DFT results

Compound & Symmetry & Functional & Formation energy [eV/atom] \\
\hline
Ti4ZnBi2 & I4/mcm & r²SCAN & -0.27 \\
GeIBr & R-3m & HSE06+D3 & -0.43 \\
Ti2NCl2 & P-3m1 & rev-vdW-DF2 & -1.86 \\
cubic K2TeCl6 & Fm-3m & r²SCAN+rVV10 & -1.51 \\